Computed values

When CHOH adsorbed on the Mo(110) surface precovered with 1.8 × 10^14 CH2CHCHCH2/cm² (supercell area of 1.12 nm²) is calculated with RPBE//rev-vdW-DF2 (remark: the same calculation in rev-vdW-DF2 missed its lab check on clean surfaces; an adsorbed state may be short-lived; the layer has a lower arrangement that the search missed), the adsorption energy penalty vs. the clean surface (positive = weaker binding) is 0.02 eV. When the AlH(CH3)2 adsorbate on the CoAl(110) slab with mixed Al–Co termination and a pre-existing adlayer of 6.6 CH3 units per nm² (supercell area of 0.91 nm²) is calculated with rev-vdW-DF2 (remark: this method missed its lab check on clean surfaces; the layer rearranges into a higher form than its reference, and a lower one may exist; an adsorbed state may be short-lived; it may split as it lands), the adsorption energy penalty vs. the clean surface (positive = weaker binding) is 0.80 eV. When Al(CH3)3 adsorbed on Al-terminated RuAl(100) precovered with 1.9 dmbd per nm² (1.61 nm² cell, dmbd: 2,3-dimethylbutadiene) is calculated with rev-vdW-DF2 (remark: this method missed its lab check on clean surfaces; the clean surface's cell may differ in width), the adsorption energy penalty vs. the clean surface (positive = weaker binding) is 0.38 eV. When N2H4 adsorbed on Ru(10-15) precovered with 1.8 (EtCp) per nm² (1.69 nm² cell) is calculated with r2SCAN+rVV10//rev-vdW-DF2 (remark: the same calculation in rev-vdW-DF2 missed its lab check on clean surfaces; the clean surface's cell may differ in width), the adsorption energy penalty vs. the clean surface (positive = weaker binding) is 0.67 eV. When SiH3CH3 adsorbed at Ni/Si-terminated NiSi(111) with 1.9 nm⁻² of pre-adsorbed Me-amd (1.54 nm² cell, Me-amd: N,N'-dimethylacetamidinate) is calculated with r2SCAN+rVV10//rev-vdW-DF2 (remark: the same calculation in rev-vdW-DF2 missed its lab check on clean surfaces; the clean surface's cell may differ in width), the adsorption energy penalty vs. the clean surface (positive = weaker binding) is 0.04 eV. We ran RPBE//rev-vdW-DF2 on Nb(CH3)3Cl2 on NbSi2(10-12) with Si termination and an Cl precoverage of 7.8 per nm² (supercell area of 1.53 nm²) (remark: the same calculation in rev-vdW-DF2 missed its lab check on clean surfaces; the surface itself rearranges; an adsorbed state may be short-lived; the layer has a lower arrangement that the search missed; it binds differently on the clean surface) and found that its adsorption energy penalty vs. the clean surface (positive = weaker binding) is -0.11 eV. We ran optB88-vdW//rev-vdW-DF2 on Co(CO)3(NO) on CoSi2(111) with Si termination and an N precoverage of 5.4 per nm² (supercell area of 1.12 nm²) (remark: the same calculation in rev-vdW-DF2 missed its lab check on clean surfaces; the surface itself rearranges; the layer rearranges into a higher form than its reference, and a lower one may exist; the layer has a lower arrangement that the search missed; may include a further rebuilding of the surface; the layer is metastable; it binds differently on the clean surface) and found that its adsorption energy penalty vs. the clean surface (positive = weaker binding) is -1.45 eV. We ran RPBE//rev-vdW-DF2 on TiI4 on H-covered, Si-terminated TiSi2(111) (C54 phase, H coverage 17.6 nm⁻²) (supercell area of 1.36 nm²) (remark: the same calculation in rev-vdW-DF2 missed its lab check on clean surfaces; the surface itself rearranges; it may split as it lands; an adsorbed state may be short-lived; the layer has a lower arrangement that the search missed; the search may have missed a lower arrangement of the layer; may include a further rebuilding of the surface; it binds differently on the clean surface) and found that its adsorption energy penalty vs. the clean surface (positive = weaker binding) is 0.39 eV. We ran optB88-vdW//rev-vdW-DF2 on NO adsorbed on Rh(111) precovered with 1.9 (MeCp) per nm² (1.57 nm² cell) (remark: the same calculation in rev-vdW-DF2 missed its lab check on clean surfaces; the clean surface's cell may differ in width) and found that its adsorption energy penalty vs. the clean surface (positive = weaker binding) is -0.12 eV. When AlH(CH3)2 adsorbed on Al-terminated θ-CuAl2(001) precovered with 9.6 Cl per nm² (1.46 nm² cell) is calculated with r2SCAN+rVV10//rev-vdW-DF2 (remark: the same calculation in rev-vdW-DF2 missed its lab check on clean surfaces; the surface itself rearranges; the layer rearranges into a higher form than its reference, and a lower one may exist; the layer has a lower arrangement that the search missed; may include a further rebuilding of the surface; it binds differently on the clean surface), the adsorption energy penalty vs. the clean surface (positive = weaker binding) is 0.35 eV. When N2O adsorbed on the Ir(111) surface with 1.9 preadsorbed EtCp ligands per nm² (supercell area of 1.61 nm²) is calculated with r2SCAN+rVV10//rev-vdW-DF2 (remark: the same calculation in rev-vdW-DF2 missed its lab check on clean surfaces; the clean surface's cell may differ in width), the adsorption energy penalty vs. the clean surface (positive = weaker binding) is -0.30 eV. We ran RPBE//rev-vdW-DF2 on the SiH2I2 adsorbate on the CoSi(100) slab with mixed Co–Si termination and a pre-existing adlayer of 3.4 CH2CHCH2 units per nm² (supercell area of 1.17 nm²) (remark: the same calculation in rev-vdW-DF2 missed its lab check on clean surfaces; the layer rearranges into a higher form than its reference, and a lower one may exist; it may split as it lands; an adsorbate has partly split; an adsorbed state may be short-lived) and found that its adsorption energy penalty vs. the clean surface (positive = weaker binding) is 1.88 eV.